Computed values

interstitial molecular O2 in amorphous indium zinc oxide (In:Zn = 1:1), at a site beside a void where it rests at charge 0 as a triplet O2 molecule, with O bonded to In at 2.60 Å, and O bonded to Zn at 2.29 Å, Zn at 2.40 Å by HSE06 (remark: a learned potential made the glass; not checked against measurements, and a related check on crystals missed; one site in one model; includes a lasting rearrangement of the glass) -> (0/-) acceptor level below the conduction band 0.88 eV, (-/2-) double acceptor level below the conduction band 0.03 eV
InGaZnO4 (R3m) with Sn on 25% of the Ga sites (3.1×10²¹ cm⁻³), crystal with Ga and Zn in separate layers, periodic array of neutral dopants, at the undoped r2SCAN lattice, no spin-orbit coupling by r²SCAN (remark: not checked against measurements) -> Fermi-surface band velocity as a fraction of the undoped band's, corrected for folding by the dopant superlattice 0.95, spectral weight retained by the unfolded band at E_F 82 %, contribution of tin orbitals to the band on the Fermi surface (FS) 15 %, fraction of the band on the replaced host atom prior to doping, at the Fermi surface 4.3 %
isolated neutral Al–Kr diatomic system, head-on impact, CM-frame energies, lowest electronic state obtained by scalar-relativistic ωB97M-V (remark: not checked against measurements) -> minimum approach distance at an energy of 1000 eV 0.4964 angstrom, minimum approach distance at an energy of 3000 eV 0.3238 angstrom
amorphous indium gallium zinc oxide with an atomic ratio of In:Ga:Zn = 3:1:1, O atom (bonded to 2 In, 1 Ga and 1 Zn at 1.91 to 2.24 Å) (the higher in coupling of 2 such), pristine, quenched model 1 by HSE06 on r2SCAN geometries (remark: such values missed their lab check; a learned potential made the glass) -> C_Q (e²qQ/h) of ¹⁷O 2.97 MHz
amorphous WO3, OH coverage 4.1 nm⁻² (native WOx model), reaction O-H* + SiMe2(NMe2)2 → O-SiMe2(NMe2)* + HNMe2 (with further changes of bonds; SiMe2(NMe2)2 = bis(dimethylamino)dimethylsilane), surface cell area 1.46 nm² by optB88-vdW//r2SCAN+rVV10 (remark: not checked against measurements; one patch of a glass that a learned potential made; other bonds change too) -> energy change of reaction from isolated reactants to adsorbed products -2.37 eV, overall reaction energy, separated reactants to separated products -1.78 eV, desorption energy of the gaseous by-product 0.60 eV
the gas-phase dissociative electron attachment e⁻ + SiFBr2 → SiFBr + Br⁻ by ωB97M-V//ωB97X-D3(BJ) (remark: not checked against measurements) -> 0 K thermochemical threshold energy -1.37 eV
B2 adsorbate on Al-terminated γ-TiAl (110) by RPBE//rev-vdW-DF2 (remark: the same calculation in rev-vdW-DF2 missed its lab check) -> formation energy w.r.t. BH3(g) + H2(g) -1.27 eV
β-Si3N4(0001) surface terminated with 6.0 NH2 and 6.0 NH per nm², band of the symmetric N-H stretch of hydrogen-bonded NH2 bonded to Si (the higher in wavenumber of 2 such; 2 modes per cell) at the reacting site after the step N-MoF5* + NH3 → N-MoF4(NH2)* + HF (earlier: MoF6 binds at N-H and loses F as HF; one surface proton had also moved), 1.5 nm² surface cell by r2SCAN+rVV10 (remark: not checked against measurements; the product may have lower forms) -> IR intensity per cell from the dynamic dipole normal to the surface 16 km/mol
interstitial O in amorphous Ga-Zn-O with an Ga/Zn atomic ratio of 1/1, at a site where it rests at charge 0 as a peroxide ion, with O bonded to Zn at 1.99 Å, Ga at 2.01 Å, and O bonded to Ga at 1.89 Å by r²SCAN (remark: a learned potential made the glass; not checked against measurements, and a related check on crystals missed; the RPA puts such levels lower in energy; one site in one model; includes a lasting rearrangement of the glass) -> (0/2-) transition level below the conduction band 1.16 eV
Cu (space group Fm-3m), Si on Cu's site at the top of the slip by 1/6[11-2] on (111) by r²SCAN -> net atomic charge of Si from Bader analysis, site nearest the fault plane 0.10 e, d_min(Si–X) at the site nearest the fault plane, X = any neighboring atom 2.454 angstrom, Bader charge on Si in the bulk-like region far from the fault 0.10 e, d_NN(Si) far from the fault 2.521 angstrom, relaxation volume at a bulk-like site far from the fault plane 0.7 Å³
Ru(0001) bearing 4.0 terrace F per nm², etch step *RuO2F + *F → RuO2F2(g) (the Ru is an adatom, and takes F from the terrace), 1.01 nm² supercell by transition-state theory on RPBE//r2SCAN+rVV10 (remark: not checked against measurements; a higher saddle may lie on the way; a structure isn't fully relaxed; the path was followed in a higher electronic state; the products lie above the transition state) -> log10 of the barrier-crossing rate constant in s⁻¹ at 25 °C 4.0, log10 of the barrier-crossing rate constant in s⁻¹ at 250 °C 8.1, log10 of the barrier-crossing rate constant in s⁻¹ at 600 °C 10.3
tantalum disilicide (space group P6_222), diffusion of interstitial Na by r²SCAN -> Q_B(Na, TS) from Bader charge analysis 0.72 e, μ(Na) at the transition state 0.0 μ_B, relaxation volume ΔV_rel at the transition state 25.2 Å³, minimum Na-Si distance at the transition state 2.60 angstrom, minimum Na-Ta distance at the transition state 2.72 angstrom
an O vacancy near the interface of Si4O5N2 on Si(001), 4.7 Å into the amorphous Si4O5N2 from interface 1, total charge +1, reaction: among the atoms of Si-H-Si, a step that breaks Si-H and forms N-H by r²SCAN (remark: one path at one site in one model; a more direct path may be much lower; the products have a lower arrangement; not checked against measurements) -> E_a,rev 1.02 eV
methylated amorphous SiO2 (a model of SiOCH), with 2.8 Si-CH3 and 1.4 OH per nm², reaction O-[C3H9Si]* + Ru(EtCp)(dmpd) → O-Ru(EtCp)* + [C3H9Si]dmpd (Ru(EtCp)(dmpd) = (2,4-dimethylpentadienyl)(ethylcyclopentadienyl)ruthenium) at a full inhibitor layer of (dimethylamino)trimethylsilane (bound by SiMe3(NMe2) + H* → SiC3H9* + C2H7N; 0.7 per nm²), 1.45 nm² cell by optB88-vdW//r2SCAN+rVV10 (remark: not checked against measurements; one patch of a glass that a learned potential made; the slab may have a lower form) -> ΔE‡ relative to the separated reactants 2.23 eV, ΔE‡ (from the adsorbed state) 3.15 eV, energy change of reaction from isolated reactants to adsorbed products 0.90 eV, overall reaction energy, separated reactants to separated products 2.70 eV
reaction of H2O2 with Hf(OH)3–OHf(OH)3 (model compound for HfO2) in water that cleaves the Hf–O linkage but not the reagent's O–O bond, 1 M etchant, 3 extra explicit solvent waters, competing path to the lowest found, bond from metal to incoming group forms first by ωB97M-V/SMD//B3LYP-D4 (remark: this method missed its lab check; the metal has fewer neighbors than in many solids, so may react far more easily than its film; the metal may hold too few waters; ωB97M-V's barriers on metals are below measured ones; forms with a further bridge, which can be much lower, were left out) -> ΔG‡ at 25 °C (maximum rise in G from the reactants or any prior minimum) 68.5 kJ mol⁻¹
wz-Al0.75Sc0.25N with a cation-site Ga concentration of 8.33%, (0001)-oriented film at -2% epitaxial strain, biaxial, one Al32Sc12Ga4N48 special quasirandom structure, uniform switching through the hexagonal layered (h-BN-type) phase by HSE06 on r2SCAN+rVV10 geometries (remark: not checked against measurements) -> activation barrier for ferroelectric switching 460.2 meV per formula unit